* Na$_{2}$SiO$_{3}$ (No. 36): r2SCAN magnetic moment 0.0 μB per atom
* HgCd4Te5 (I-4): r2SCAN magnetic moment 0.0 μB per atom
* Fe$_{2}$Zn$_{5}$ (No. 127): revTPSS (remark: the magnetic order is undecided) magnetic moment 0.4 μB per atom
* BaHgSe$_{2}$ (No. 26): r²SCAN+rVV10 magnetic moment 0.0 μB per atom
* Lu$_{2}$Fe$_{2}$Ge$_{2}$C (No. 12): r2SCAN magnetic moment 0.0 μB per atom
* SrLaTa$_{2}$O$_{3}$N$_{3}$ (No. 7): r²SCAN+rVV10 magnetic moment 0.0 μB per atom
* La$_{4}$PtSe$_{3}$ (No. 166): r²SCAN+rVV10 magnetic moment 0.0 μB per atom
* Gd8Al7SiO24 (P-1): r2SCAN (remark: the magnetic order is undecided) magnetic moment 0.0 μB per atom
* AuGeTe (No. 164): r²SCAN+D4 magnetic moment 0.0 μB per atom
* Sc15Mo8ReO48 (Fmm2): HSEsol (remark: the magnetic order is undecided) magnetic moment 0.1 μB per atom
* V$_{3}$Te$_{4}$ (No. 12): r2SCAN (remark: the magnetic order is undecided) magnetic moment 1.0 μB per atom
* Cd$_{7}$Be$_{8}$SnO$_{16}$ (No. 82): r²SCANh magnetic moment 0.0 μB per atom